Simulation summary

Compound, Symmetry, Method, Remark, Density of states within about 0.4 eV of the Fermi level [states/eV per atom], Spin polarisation near the Fermi level [%], Largest spin moment on one atom [μB]
MnFePt6, Fm-3m, GGA-PBEsol, not the ground state, 0.879, -4.35, 3.690